- CrO₂ [#62], neutral chromium vacancy defect, Cr-rich: r2SCAN+U defect formation energy without geometry optimisation 10.03 eV, total moment difference (final − initial) -6 μB
- Heusler Ru₂NbAl, neutral ruthenium vacancy defect, Ru-rich: r2SCAN defect formation energy without geometry optimisation 3.08 eV, total moment difference (final − initial) 0.0 μB
- MgP₂O₆ [#15], neutral magnesium vacancy defect, 4c site (0.25, 0.25, 0), under Mg-rich conditions: r2SCAN defect formation energy without geometry optimisation 12.16 eV, total moment difference (final − initial) 2 μB
- C14H20Br3IN2 [C2/c], neutral Br vacancy, site 8f at 0.19 0.43 0.39, Br-rich: r2SCAN+rVV10 defect formation energy without geometry optimisation 1.55 eV, total moment difference (final − initial) 1 μB
- stannite Cu₂CdGeSe₄ [#121], neutral copper vacancy defect, Cu-rich: r2SCAN defect formation energy without geometry optimisation 0.48 eV
- Cs4SnO4 [P21/c], neutral O vacancy, site 4e at 0.08 0.23 0.98, O-rich: r2SCAN+rVV10 defect formation energy without geometry optimisation 3.86 eV, total moment difference (final − initial) 0.0 μB
- BaB₂Se₆ [#64], neutral boron vacancy defect, B-rich: r2SCAN defect formation energy without geometry optimisation 2.95 eV, total moment difference (final − initial) 1 μB
- Sb₂AsS₂ [#12], neutral arsenic vacancy defect, As-rich: r2SCAN+rVV10 defect formation energy without geometry optimisation 2.35 eV
- Sc₄Rh₇Ge₆ [#229], neutral scandium vacancy defect, Sc-rich: r2SCAN defect formation energy without geometry optimisation 4.19 eV, total moment difference (final − initial) 0.0 μB
- RhSn₄ [#152], neutral tin vacancy defect, 3b position, fractional coordinates 0.08, 0, 5/6, under tin-rich conditions: r2SCAN defect formation energy without geometry optimisation 0.94 eV, total moment difference (final − initial) 0.0 μB
- A15 Nb₃Te, neutral niobium vacancy defect, Nb-rich: r2SCAN defect formation energy without geometry optimisation 2.16 eV, total moment difference (final − initial) 0.0 μB
- Gd₂SiO₅ [#14], neutral oxygen vacancy defect, 4e site (0.4, 0.73, 0.55), under O-rich conditions: r2SCAN defect formation energy without geometry optimisation 6.11 eV, total moment difference (final − initial) 0.0 μB